Computed values

With r2SCAN+rVV10, we obtain for Ba2AlSbAs (space group P21/m) an average atomic basin volume of barium from Bader analysis of 31.0 Å3, an average atomic basin volume of aluminum from Bader analysis of 16.9 Å3, an average atomic basin volume of antimony from Bader analysis of 54.9 Å3 and an average atomic basin volume of arsenic from Bader analysis of 41.3 Å3.